Compound & Symmetry & Functional & Remark & Result \\
\hline
orthorhombic ScCoSn & Pnma, #62 & r2SCAN & - & magnetisation 0.00 T; size of the spin polarisation at Fermi level 0.00 %; lead of parallel spins over the best other order -64 meV per magnetic atom \\
Fe23O25 & P-1 & r²SCAN+U & the magnetic order is undecided & magnetisation 0.09 T; lead of parallel spins over the best other order -38 meV per magnetic atom \\